- V_Ga near the SiO2/(1-100)-oriented GaN interface, 0.6 Å into the GaN from interface 2, at a site bonded to 3 N + 1 O: HISS (remark: one site in one model; includes a wider rearrangement of the stack; the carrier is trapped on other atoms nearby; not converged with the cell's size; the same calculation in HSE06 missed its lab check) E(+3/+1) − EV, with EV of GaN 1.21 eV, E(+1/0) − EV, with EV of GaN 2.54 eV
- interstitial O near the interface of Al2O3 on GaN(0001), 3.8 Å into the amorphous Al2O3 from interface 1, the Ga face, (0001), of GaN against Al2O3, bonded to 2 Al + 1 O at charge 0, bonded to 3 Al at charge -2: hybrid DFT (HSE06) (remark: one site in one model; a metastable level; this method missed its lab check) E(0/-1) − EV, with EV of GaN 1.36 eV, (0/-1) charge transition level below the CBM of GaN 1.85 eV, Et − Ev (0/-1), a-Al2O3 2.18 eV, trap level (0/-1) below EC of a-Al2O3 3.26 eV, E(-1/-2) − EV, with EV of GaN 0.88 eV, (-1/-2) charge transition level below the CBM of GaN 2.33 eV
- missing nitrogen atom with 2 added fluorine atoms near the interface of Si3N4 with the polar faces of GaN, 1.4 Å into the amorphous Si3N4 from interface 2, the N face, (000-1), of GaN against Si3N4: hybrid DFT (HSE06) (remark: one site in one model; this method missed its lab check) E(+1/-1) − EV, with EV of GaN 2.27 eV
- a Ga vacancy near the interface of Al2SiO5 on GaN(0001), 6.1 Å into the GaN from interface 1, the Ga face, (0001), of GaN against Al2SiO5, at a site bonded to 4 N: DFT (r2SCAN) (remark: one site in one model; a metastable level in HSE06; the defect moves or rebonds away from this site; a broken-symmetry spin state; the same calculation in HSE06 missed its lab check) E(+2/+1) − EV, with EV of GaN 0.62 eV
- V_O near the HfO2/GaN(0001) interface, 4.7 Å into the amorphous HfO2 from interface 2, the N face, (000-1), of GaN against HfO2, at a site bonded to 3 Hf: TASK (remark: one site in one model; one charge is only metastable; the glass itself may hold the carrier; not converged with the cell's size; a lower structure may be missing; the same calculation in HSE06 missed its lab check) E(+2/+1) − EV, with EV of GaN 3.64 eV
- V_N near the interface of coherently strained Al0.5Ga0.5N on GaN(0001), 3.5 Å into the Al0.5Ga0.5N from interface 1, the Ga face, (0001), of GaN against Al0.5Ga0.5N, at a site bonded to 2 Al + 2 Ga: HISS (remark: one site in one model; a metastable level in HSE06; the same calculation in HSE06 missed its lab check) E(+3/+2) − EV, with EV of GaN 1.17 eV, E(+2/+1) − EV, with EV of GaN 1.00 eV
- V_Al near the interface of coherently strained Al0.25Ga0.75N on GaN(0001), 1.6 Å into the Al0.25Ga0.75N from interface 1, the Ga face, (0001), of GaN against Al0.25Ga0.75N, at a site bonded to 4 N: hybrid DFT (HSE06) (remark: one site in one model; a metastable level; a broken-symmetry spin state; this method missed its lab check) E(+1/0) − EV, with EV of GaN 0.73 eV, (+1/0) charge transition level below the CBM of GaN 2.48 eV, E(+1/0) − EV, with EV of Al0.25Ga0.75N 0.93 eV, (+1/0) charge transition level below the CBM of Al0.25Ga0.75N 2.79 eV